Calculated properties

crystal, symmetry, case, method, remark, result
Ba₃EuTi₄O₁₀, No. 139, -, HSEsol, -, net magnetic moment μ 0.41 μB per atom
Ru₂Rh₃Co₅, No. 156, "Ni replacing Ru (Ni(Ru)) (site 2 of 2), 25% Ni-doped", optB86b-vdW, -, DOS within ~0.4 eV of E_F 1.291 states/eV per atom; degree of spin polarisation around E_F -12.43 %; total spin magnetic moment of the cell 18.45 μ_B; largest local spin magnetic moment μ_spin 1.762 μ_B
wurtzite cadmium selenide, -, "Re replacing Cd (Re(Cd)), on 1 of 18 sublattice sites", HSE, doubtful: it includes the strain energy of another functional's geometry, substitution energy 4.89 eV
CdSnBi₂, No. 122, "neutral Sn-site vacancy (V(Sn)), simulation box of 32 atoms", DFT-LDA, -, DOS within ~0.4 eV of E_F 0.469 states/eV per atom
Sr5IrSnN2, P4/mmm, "neutral N vacancy, 36-atom cell, from the pure elements", PET-OMat-S (machine-learned potential), not the ground state, formation energy 2.06 eV
Pd₅BiAs, No. 123, "neutral Bi on the As site (Bi(As)), simulation box of 28 atoms", HSE, -, DOS within ~0.4 eV of E_F 0.418 states/eV per atom
Pd₂Al, No. 139, "(100) facet, film thickness 13.2 Å", r²SCAN, -, average nearest-neighbor distance ⟨d_NN⟩ 2.517 Å; slab thickness d between the centres of the outermost atoms 11.59 Å; minimum interatomic distance 2.470 Å
Y₆ScAlN₈, No. 166, "neutral Y-site vacancy (V(Y)) (site 2 of 3), simulation box of 48 atoms", r²SCAN, "doubtful: the moment doesn't fit the electron count, so bands are partly filled on this k-mesh", total spin magnetic moment of the cell 2.194 μ_B; largest local spin magnetic moment μ_spin 0.306 μ_B
SrNbIr₂Al, No. 119, "neutral native Ir interstitial (Irᵢ), simulation box of 25 atoms", GGA-PBEsol, -, DOS within ~0.4 eV of E_F 0.663 states/eV per atom
Al₂O₃ (aluminum oxide), No. 15, "(010) facet, film thickness 11.5 Å", HSE, -, valence band maximum below the vacuum level 8.21 eV
Ni₆Sn₄InBi, No. 38, -, SevenNet-l3i5 (machine-learned potential), -, Voigt–Reuss–Hill shear modulus 27.65 GPa; Hill Young's modulus E_H 76.36 GPa; Γ-point frequency of the computational cell's topmost phonon branch 235.7 cm⁻¹; mixing energy relative to Ni₃Sn₂In and Ni₃Sn₂Bi in the Cmcm structure 1.757 meV per atom; Poisson's ratio from the Hill-averaged bulk and shear moduli 0.381; aggregate compressional wave velocity V_P 4.018 km/s
K2UF6, P-62m, "Ca substituting for K, 25% Ca", PBEsol+SOC, "doubtful: the moment doesn't fit the electron count, so bands are partly filled on this k-mesh", total spin magnetic moment of the cell 4.188 μ_B; largest local spin magnetic moment μ_spin 2.031 μ_B; maximum absolute site-resolved orbital moment m_orb 3.877 μ_B
GaAl2BN4, I-4, "(100) surface, 8.5 Å film", GGA-PBEsol, "doubtful: a missing or small moment may come from starting with too little spin, or none", work function Φ 5.79 eV
Ti₃Ge, No. 63, -, HSE, -, calculated band gap E_g 0.00 eV
ilmenite magnesium titanate, -, "As replacing Ti (As(Ti)), on 1 of 8 sublattice sites", r²SCAN, -, substitution energy 7.45 eV
YCu₄Ga₆, No. 187, -, GGA-PBEsol, -, DOS within ~0.4 eV of E_F 0.320 states/eV per atom